## Fe2TiB4 in Immm
r2SCAN meta-GGA results
bulk modulus K: 216 GPa

## Dy(IO3)3·2H2O in P-1
HSE06 hybrid DFT results
remark: 4f levels left out
computed smallest direct gap: 5.11 eV
computed SOC-corrected band gap: 5.07 eV
computed smallest direct gap including spin–orbit coupling (SOC): 5.07 eV